Simulation summary

(100) tetragonal calcium palladium arsenide CaPd$_{2}$As$_{2}$ surface (I4/mmm), 8.6-Å-thick slab
functional: r²SCAN
DOS within ~0.2 eV of E$_{F}$: 0.340 states/eV per atom

EuGe2-type CaSi2 (P-3m1), (11-20) surface, 11.6 Å film
functional: PBE+D4
DOS within ~0.2 eV of E$_{F}$: 0.247 states/eV per atom

(11$\bar{2}$0) rhombohedral iron platinum silicide FePtSi$_{4}$ surface (R$\bar{3}$m), 7.6-Å-thick slab
functional: PBE
remark: doubtful
DOS within ~0.2 eV of E$_{F}$: 0.516 states/eV per atom

BaPb3 (R-3m), (0001) surface, 5.7 Å film
functional: PBEsol
DOS within ~0.2 eV of E$_{F}$: 0.461 states/eV per atom

tetragonal Fe$_{2}$SeTe (P4/nmm)
functional: PBE+D3(BJ)
DOS within ~0.2 eV of E$_{F}$: 0.688 states/eV per atom
spin polarization near the Fermi level: 23.03 %
maximum spin magnetic moment on a single atom: 1.845 μB

(110) orthorhombic Ge$_{2}$HfSi$_{2}$Ti surface (F222), 6.5-Å-thick slab
functional: PBEsol
DOS within ~0.2 eV of E$_{F}$: 0.476 states/eV per atom

Fe3Ni2 (C2/m), (001) surface, 16.5 Å film
functional: PBE
DOS within ~0.2 eV of E$_{F}$: 0.908 states/eV per atom
spin polarization near the Fermi level: -56.21 %
maximum spin magnetic moment on a single atom: 2.740 μB

(11$\bar{2}$0) rhombohedral scandium tantalum carbide ScTaC$_{2}$ surface (R$\bar{3}$m), 6.4-Å-thick slab
functional: PBE
DOS within ~0.2 eV of E$_{F}$: 0.191 states/eV per atom

MnCoP (Pnma), (010) surface, 3.4 Å film
functional: PBEsol
DOS within ~0.2 eV of E$_{F}$: 0.855 states/eV per atom
spin polarization near the Fermi level: -17.84 %
maximum spin magnetic moment on a single atom: 2.966 μB

(110) Heusler MnNi$_{2}$Sn surface, 8.4-Å-thick slab
functional: PBE
DOS within ~0.2 eV of E$_{F}$: 0.623 states/eV per atom
spin polarization near the Fermi level: -30.04 %
maximum spin magnetic moment on a single atom: 4.036 μB

CrTaSe4 (Pmn21), sheet, 2 layers
functional: PBE
DOS within ~0.2 eV of E$_{F}$: 0.288 states/eV per atom
spin polarization near the Fermi level: 12.66 %
maximum spin magnetic moment on a single atom: 3.094 μB

scandium vanadium silicide ScVSi$_{4}$, (110)-cut slab, ca. 8 Å thick, in the ordered crystal's own setting, outermost Sc sites occupied by Mg
functional: LDA
remark: doubtful: the cells may differ in a second way, such as a distortion that only some of them made, so their differences needn't come from the stated change
DOS within ~0.2 eV of E$_{F}$: 0.622 states/eV per atom

tetragonal CHfNZr (P4/mmm)
functional: PBE
DOS within ~0.2 eV of E$_{F}$: 0.238 states/eV per atom
mean magnitude of the group velocity on the Fermi surface: 8.470 10⁵ m/s

orthorhombic CaAg intermetallic (Cmcm), (100)-oriented surface, 8.2-Å-thick slab
functional: PBE
DOS within ~0.2 eV of E$_{F}$: 0.630 states/eV per atom

trigonal LiAg$_{2}$ intermetallic (P$\bar{3}$m1), (0001)-oriented surface, 13.7-Å-thick slab
functional: rSCAN
DOS within ~0.2 eV of E$_{F}$: 0.285 states/eV per atom

tetragonal Fe$_{2}$PtPd intermetallic (I4/mmm), (100)-oriented surface, 5.7-Å-thick slab
functional: PBEsol
DOS within ~0.2 eV of E$_{F}$: 0.891 states/eV per atom
spin polarization near the Fermi level: -66.93 %
maximum spin magnetic moment on a single atom: 3.124 μB